{"compound": "T-phase (P42/nmc) ZrO₂ (001) film with 6 layers of metal ions and vacuum on both sides", "system": "orientation given for a 3.6 × 3.6 × 5.2 Å bulk cell, top and bottom each with 1 × (O exchanged for 2 F) per 26 Å²", "method": "one-shot HSE06 on r2SCAN+rVV10 orbitals and geometries", "remark": "not checked against measurements; the film left that phase as it relaxed, and what it became depends on the search", "excess energy per surface area (mean of both faces, relative to the crystal and free HF and H2O at 0 K) [J/m²]": -0.396, "energy relative to the bulk monoclinic (P21/c) phase and free HF and H2O at 0 K [meV per cation]": -9.8}
{"compound": "isolated slab with 8 metal-atom layers built from bulk ferroelectric Pca21 HfO₂ in the (101) orientation", "system": "polar along c, each face carrying 3 H₂O per 36 Å² surface cell", "method": "r2SCAN on r2SCAN+rVV10 geometries", "remark": "not checked against measurements; includes the effect of the field from its faces' net charge; it may have no barrier to the lower form; only metastable", "excess energy per surface area (mean of both faces, relative to the crystal and free H2O at 0 K) [J/m²]": 0.029, "energy relative to the bulk monoclinic (P21/c) phase and free H2O at 0 K [meV per cation]": 69.9}
{"compound": "isolated slab with 6 metal-atom layers built from bulk ferroelectric Pca21 Hf₀.₅Zr₀.₅O₂ in the (001) orientation", "system": "polar c axis, alternating Hf and Zr planes, 2 NH₃ adsorbed on each surface per 26 Å² cell, surfaces labeled by the as-cut polarization", "method": "LDA on r2SCAN+rVV10 geometries", "remark": "not checked against measurements; the film left that phase as it relaxed, and what it became depends on the search", "excess energy per surface area (mean of both faces, relative to the crystal and free NH3 at 0 K) [J/m²]": -0.018, "energy relative to the bulk monoclinic (P21/c) phase and free NH3 at 0 K [meV per cation]": 39.0}